When a neutral vacant As site (VAs) in triclinic In2Al2P3As (P1) (+0.5% biaxial epitaxial strain on (001) (ordered-phase indexing), 32-atom simulation cell) is calculated with DFT (r2SCAN), the net spin moment of the cell is 1 μB and the largest spin moment on one atom is 0.105 μB.